DFT results

Mg2Zn2Si4P3N5 [P1]; r2SCAN meta-GGA; m_e*: 0.58 m_e
SnZnTe2 [R3m], two-dimensional structure, thickness of 2 layers; PBE+D3(BJ) (remark: doubtful: the gap is so narrow that the bands may be inverted); m_e*: 0.33 m_e
Zn3CdHg2S6 [P1]; GLLB-SC; m_e*: 0.15 m_e
Hf2GeSiO8 [I-4]; mBJ; m_e*: 1.49 m_e
ScNbN2Br2 [Pmm2]; DFT-LDA (remark: doubtful); m_e*: 0.27 m_e
InGaSSe [R3m], two-dimensional structure, 1L; rSCAN; m_e*: 0.19 m_e
Si3GeS4Se4 [P1]; DFT (PBEsol); m_e*: 0.65 m_e
SrPbHfTiO6 [Pmmm]; DFT (PBEsol); m_e*: 0.71 m_e
zirconium nitride chloride (ZrNCl) [R-3m]; DFT-LDA; m_e*: 0.87 m_e
Sn2PtSSe5 [Cm]; rev-vdW-DF2; m_e*: 0.50 m_e
Ca4SiBr4 [P-43m]; DFT (PBEsol); m_e*: 0.19 m_e
InGaScAlO6 [Cm]; DFT (PBEsol); m_e*: 0.34 m_e
Cs3RbBr2I2 [I4mm]; revPBE; m_e*: 0.35 m_e
Hf2MoWO10 [Cm]; SCAN (remark: doubtful); m_e*: 1.22 m_e
Hf3ZrS5Se3 [Pm], two-dimensional structure, thickness of 2 layers; PBE+D3(BJ); m_e*: 0.35 m_e
spinel zinc indate [Fd-3m]; AM05; m_e*: 0.17 m_e